Calculated properties

| Compound | Symmetry | System | Theory | Remark | Result | observed |
|---|---|---|---|---|---|---|
| tetragonal Rh2NpSi2 | I4/mmm | - | DFT-r2SCAN | - | zz component of the Rh electric-field-gradient tensor in its principal axis system -2.04 ×10²¹ V/m²; quadrupole asymmetry parameter for rhodium 0.04; zz component of the Si electric-field-gradient tensor in its principal axis system 1.36 ×10²¹ V/m²; quadrupole asymmetry parameter for silicon 0.02 | - |
| orthorhombic MnCuBaSe3 | Cmcm | - | r2SCAN + SOC | - | MAE density 0.39 MJ/m³; MAE 0.34 meV per magnetic atom; μ₀H_a 2.9 T; dimensionless magnetic hardness (κ) 2.09; theoretical limit of the magnetic energy product (BH)_max 22 kJ/m³ | - |
| orthorhombic NbCe3O4S3 | Pbam | - | DFT-r2SCAN | - | mean Bader charge on cerium atoms 2.05 e; mean Bader charge on niobium atoms 2.61 e; mean Bader charge on oxygen atoms -1.24 e; mean Bader charge on sulfur atoms -1.27 e | - |
| hexagonal MgCN2 | P6_3/mmc | temperature: 300 K | DFT-r2SCAN | - | intragrain lattice thermal conductivity along a for a grain size of 100 nm 21 W/m·K; intragrain lattice thermal conductivity along b for a grain size of 100 nm 21 W/m·K; κL along c in a single 100 nm grain 18 W/m·K | - |
| triclinic C24H26N2O2Si2 | P-1 | - | r2SCAN+rVV10 shifted to the HSE06 gap | - | ideal solar conversion efficiency of a 0.5 micron thick PV cell without phonon-assisted absorption 0.9 % | - |
| triclinic RuBaO4F | P-1 | - | DFT-r2SCAN | - | Ba 5p orbital occupancy per atom 5.9; occupied Ba 5p band centre relative to the VBM -11.22 eV; Ru 4d orbital occupancy per atom 5.2; occupied Ru 4d band centre relative to the VBM -6.66 eV; O 2p orbital occupancy per atom 4.7; occupied O 2p band centre relative to the VBM -3.97 eV | - |
| cubic MnCr2Ti | F-43m | - | DFT-r2SCAN | - | magnon bandwidth 1010 meV; magnon stiffness constant D 5210 meV Å²; micromagnetic exchange constant 33 pJ/m | - |
| monoclinic AlInLa4 | C2/m | - | DFT-r2SCAN | - | quadrupole asymmetry parameter for indium 0.11 | - |
| Cu2S | P43212 | - | GW (G₀W₀@r2SCAN) | - | calculated Eg 1.42 eV | Cu2S (chalcocite, orthorhombic): band gap 1.2 eV (direct) |
| Ru(0001) on a LaScO3(010) substrate | - | - | r2SCAN+rVV10 | - | metal–substrate distance 1.59 angstrom | - |
| monoclinic Bi3SeS3 | P2_1/m | - | HSE06 + SOC | - | thermoelectric power of the undoped crystal along its lowest-resistivity direction at 300 K 0 uV/K; Seebeck coeff. (intrinsic, 2nd most conductive direction, 600 K) -5 uV/K | - |
| trigonal RuSrSbO6 | P312 | - | DFT-r2SCAN | - | Sr root mean square displacement (1D RMSD) at 0 K 0.042 angstrom; Ru root mean square displacement (1D RMSD) at 0 K 0.032 angstrom; Sb root mean square displacement (1D RMSD) at 0 K 0.031 angstrom; O root mean square displacement (1D RMSD) at 0 K 0.056 angstrom | - |
| Cu2WS4 on antimonene | - | - | r2SCAN+rVV10 | - | interface dipole Δ 0.10 eV | - |
| monoclinic NbMnMg2N4 | P2/m | - | r2SCAN + SOC | - | orbital moment μL of Mn for b-axis magnetisation -0.011 μ_B; orbital moment of Mn with magnetisation in the [1 0 0.81] direction -0.011 μ_B; orbital moment of Nb with magnetisation in the [1 0 0.81] direction -0.003 μ_B | - |
| monoclinic AgPt2Ge4 | C2/m | - | DFT-r2SCAN | - | zz component of the Pt electric-field-gradient tensor in its principal axis system 5.14 ×10²¹ V/m²; quadrupole asymmetry parameter for platinum 0.00 | - |
| 4H-AlN | P6_3mc | Al_N, Wyck. 2a, frac. coords. 0 0 0.31, most defect-favoring growth limit | r2SCAN with HSE06 band edges | further charges may be stable | defect formation energy at the valence band maximum (q = +3) -0.84 eV | - |
| monoclinic VLiK2Br6 | C2/m | - | r2SCAN + SOC | - | MAE density 0.046 MJ/m³; MAE 0.081 meV per magnetic atom | - |
| FeNi2 | Cmcm | - | r2SCAN + SOC | - | orbital moment μL of Fe for spins parallel to the a axis 0.056 μ_B; orbital moment per Fe atom (M ∥ c) 0.054 μ_B | - |
| rhombohedral YLa2Sr | R-3m | - | DFT-r2SCAN | - | La quadrupolar coupling magnitude 7.08 MHz; highest zero-field quadrupole resonance frequency of the La nuclei 1.52 MHz; zz component of the Y electric-field-gradient tensor in its principal axis system 3.01 ×10²¹ V/m² | - |
| Fe2NiRh | I4/mmm | - | r2SCAN + SOC | - | orbital moment per Fe atom (M ∥ c) 0.059 μ_B; orbital moment per Rh atom (M ∥ c) 0.054 μ_B; orbital moment μL of Fe for spins parallel to the a axis 0.060 μ_B; orbital moment μL of Rh for spins parallel to the a axis 0.049 μ_B | - |
| trigonal MnHg3O2F6 | P-3m1 | - | r2SCAN+U+rVV10 | - | Mn quadrupolar coupling magnitude 2.82 MHz; highest zero-field quadrupole resonance frequency of the Mn nuclei 0.845 MHz | - |
| monoclinic C16H16Au2Cl4CuN10 | C2/m | Au-197 Mossbauer data | r2SCAN+rVV10 | - | Mössbauer quadrupole splitting of gold -5.00 mm/s; zz component of the Au electric-field-gradient tensor in its principal axis system -46.1 ×10²¹ V/m²; quadrupole asymmetry parameter for gold 0.36 | - |
| α-CuN3 | - | r2SCAN-optimized structure | r2SCAN with independent particles and G0W0's gap, at 589 nm | - | refr. index 2.43 | - |
| ferroelectric orthorhombic ZrO2 | - | Ti_Zr, at the defect's most favorable μ limit | r2SCAN with HSE06 band edges | - | defect formation energy at the valence band maximum (q = +2) -1.25 eV; defect formation energy at the valence band maximum (q = 0) 0.59 eV | - |